Simulation summary

r2SCAN+rVV10 run on CsRb3Cu2P2 [Pm] finished: hole mass (at 16° from a) = 1.6 m_e, hole mass (along b) = 1.8 m_e, hole mass (at 16° from the normal to the ab plane) = 4.0 m_e
r2SCAN run on Ca2Ir2Zn3Sn [Cm] finished: absorption of a small sphere in water (400 to 700 nm) = 20 μm²/μm³, absorption of a small sphere in water (700 to 1350 nm) = 5.6 μm²/μm³
r2SCAN run on hexagonal Cu₄Hf₃Ge₂ [P-62m, hexagonal] finished: permittivity at 633 nm (ε1) = 9.5, permittivity at 633 nm (ε2) = 21
r2SCAN run on GdMo4C4 [I4/m] finished: field gradient Vzz (Gd) = 5.97 ×10²¹ V/m², field gradient's asymmetry (Gd) = 0.01, quadrupole coupling size (Gd) = 183 MHz, highest NQR line (Gd) = 91.7 MHz, field gradient Vzz (Mo) = -6.58 ×10²¹ V/m², field gradient's asymmetry (Mo) = 0.64
r2SCAN+rVV10 run on rhombohedral PbTlTeI [R3m, rhombohedral] finished: volume = 38 Å³ per atom
r2SCAN run on La3Ga3Al8 [Immm] finished: mean Bader basin volume (La) = 23.0 Å³, mean Bader basin volume (Ga) = 23.1 Å³, mean Bader basin volume (Al) = 19.5 Å³
r2SCAN+rVV10 run on tetragonal Bi₂Ca₂Ra₂O [I4/mmm, tetragonal] finished: nearest neighbours (Ca–O) = 2.50 Å, nearest neighbours (Ra–O) = 3.00 Å, nearest neighbours (Ca–Bi) = 3.37 Å
r2SCAN+rVV10 run on monoclinic TcK₂I₆ [P2₁/c, monoclinic] finished: electron effective mass = 1.80 electron masses
r2SCAN+rVV10 run on monoclinic RbSiAsS₄ [P2₁/m, monoclinic] finished: distance to the next valence band = 0.00 eV
r2SCAN+rVV10 run on C10H8N2O2S2Sn [P-1] finished: electron effective mass = 3.20 electron masses
r2SCAN run on orthorhombic ZnCu₁₄Mn [Amm2, orthorhombic] finished: magnetic moment = 0.0 μB per atom
r2SCAN run on tetragonal MnGe₂ [I4/mcm, tetragonal] finished: shear modulus = 65.7 GPa, Young's modulus = 158 GPa, Poisson ratio = 0.20, density = 7.29 g/cm³, hydrostatic bulk modulus = 88.1 GPa, universal anisotropy index = 0.39
r2SCAN+rVV10 run on rhombohedral GaRhCaSr [R3m, rhombohedral] finished: permittivity at 633 nm (ε1) = -4.2, permittivity at 633 nm (ε2) = 10
r2SCAN run on orthorhombic GaAu₅Ag₂ [Pbam, orthorhombic] finished: states at the Fermi level = 0.28 per eV per atom
r2SCAN run on C15H15FN2O3 [P-1] finished: r2SCAN gap without the coupling = 3.24 eV
r2SCAN run on tetragonal RhNi₄La₂Si₃ [P-4m2, tetragonal] finished: electrons per atom (filled shells, Rh 4d) = 8.4, band centre from the Fermi level (filled shells, Rh 4d) = -2.55 eV, electrons per atom (filled shells, Si 3p) = 3.0, band centre from the Fermi level (filled shells, Si 3p) = -3.33 eV
r2SCAN shifted to the HSE06 gap run on orthorhombic WLa₂O₆ [Pbca, orthorhombic] finished: refractive index at long wavelengths = 2.11, electronic permittivity = 4.45, refractive index at 589 nm = 2.16, birefringence at long wavelengths = 0.009, birefringence at 589 nm = 0.013, Abbe number = 29
r2SCAN run on Ca2ZnSn3 [P63/mmc] finished: states at Fermi level with spin-orbit coupling = 0.10 per eV per atom
r2SCAN+rVV10 run on monoclinic Ru₂NiLa₆Cl₃ [C2/m, monoclinic] finished: nearest neighbours (La–Ru) = 2.81 Å, nearest neighbours (La–Ni) = 2.85 Å, nearest neighbours (La–Cl) = 3.20 Å
r2SCAN+rVV10 run on Cs2ReI5Br [I4mm] finished: electron mass (in the ab plane) = 2.0 m_e, electron mass (along c) = 1.0 m_e
r2SCAN+rVV10 run on rhombohedral ordered Ta₀.₈Nb₀.₂Se₂ [R3m, rhombohedral] finished: magnetic moment = 0.3 μB per atom
r2SCAN run on tetragonal Nb₂Ba₃O₅S₂ [I4/mmm, tetragonal] finished: elastic constant (C11) = 226 GPa, elastic constant (C12) = 105 GPa, elastic constant (C13) = 36.5 GPa, elastic constant (C33) = 147 GPa, elastic constant (C44) = 38.5 GPa, elastic constant (C66) = 102 GPa
r2SCAN run on CaNi4Cu [P-6m2] finished: permittivity at 633 nm (ε1) = -9.2, permittivity at 633 nm (ε2) = 20
r2SCAN run on triclinic UCr₃Na₄O₁₄ [P-1, triclinic] finished: elastic constant (C45) = -2.8 GPa, elastic constant (C46) = 1.0 GPa, elastic constant (C56) = -1.7 GPa
r2SCAN run on tetragonal SnPd₉Cr₂ [P4/mmm, tetragonal], Mössbauer hyperfine parameters of 119Sn finished: isomer shift against CaSnO3 or SnO2 (Sn) = 1.64 mm/s, quadrupole splitting (Sn) = 0.06 mm/s, field gradient Vzz (Sn) = -0.77 ×10²¹ V/m², field gradient's asymmetry (Sn) = 0.00
r2SCAN run on orthorhombic RhSb₂ [Pnnm, orthorhombic] finished: states at the Fermi level per eV per atom of its element (Rh 4d) = 0.24, states at the Fermi level per eV per atom of its element (Sb 5s) = 0.018, states at the Fermi level per eV per atom of its element (Sb 5p) = 0.19
r2SCAN run on orthorhombic Mg₅Y₆Sb [Cmmm, orthorhombic] finished: field gradient Vzz (Sb) = 2.77 ×10²¹ V/m², field gradient's asymmetry (Sb) = 0.40, quadrupole coupling size (Sb) = 36.4 MHz, highest NQR line (Sb) = 10.6 MHz
r2SCAN run on TiPd5Au6 [Cmmm] finished: unscreened plasma energy of free electrons = 3.88 eV, least unscreened plasma energy over polarisations = 3.30 eV, lowest plasmon = 22.19 eV, plasmonic quality −ε1/ε2 at 633 nm = 0.36, sunlight absorbed by an opaque piece = 33 %, daylight through a 10 nm film = 19 %
r2SCAN run on tetragonal AuRuSc₂ [P4/mmm, tetragonal] finished: interband ε2 (0.5 eV) = 35, interband ε2 (0.75 eV) = 18, interband ε2 (1 eV) = 20, interband ε2 (1.25 eV) = 21, interband ε2 (1.5 eV) = 17, interband ε2 (2 eV) = 13
r2SCAN run on monoclinic In₇Ni₄Y₃ [C2/m, monoclinic] finished: reflectance (450 nm) = 46 %, reflectance (550 nm) = 50 %, reflectance (633 nm) = 61 %, reflectance (650 nm) = 62 %
r2SCAN run on monoclinic Zn₄Mg₇La₃ [C2/m, monoclinic] finished: mean Bader basin volume (La) = 27.3 Å³, mean Bader basin volume (Mg) = 12.5 Å³, mean Bader basin volume (Zn) = 40.6 Å³
r2SCAN+rVV10 run on monoclinic Hf₂TeS₆ [C2/m, monoclinic] finished: bulk over shear modulus = 1.71, longitudinal sound speed = 3.45 km/s, transverse sound speed = 1.98 km/s, mean sound speed = 2.20 km/s, Debye temperature = 228 K, minimum lattice thermal conductivity = 0.50 W/(m K)